DFT results

Ru in P63/mmc, Rh solute; RPBE on r²SCAN geometries (remark: the same calculation in r2SCAN missed its lab check on differences between solutes); equilibrium Ea for diffusion via vacancies, from the ground-state site: 4.69 eV
W in Pm-3n, Sc solute; PBEsol on r²SCAN geometries (remark: the same calculation in r2SCAN missed its lab check on differences between solutes); equilibrium Ea for diffusion via vacancies, from the ground-state site: 6.55 eV
Ir in Fm-3m, Bi solute; optB86b-vdW on r²SCAN geometries (remark: the same calculation in r2SCAN missed its lab check on differences between solutes); equilibrium Ea for diffusion via vacancies, from the ground-state site: 3.53 eV
Ti in P63/mmc, Fe solute; PBEsol on r²SCAN geometries (remark: the same calculation in r2SCAN missed its lab check on differences between solutes; this route is in doubt); equilibrium Ea for diffusion via vacancies, from the ground-state site: 2.77 eV